DFT results

| formula | symmetry | method | stiffness matrix element C44 [GPa] | isotropic Poisson ratio (VRH) | longitudinal sound speed in the polycrystalline material [km s⁻¹] | vt (polycrystal) [km s⁻¹] | elastic-constant Debye temperature TD [K] |
|---|---|---|---|---|---|---|---|
| rhombohedral GdYPt2Sn2 | R3m, No. 160 | PET-OMat-S (machine-learned potential) | 22.22 | 0.405 | 3.377 | 1.348 | 155.7 |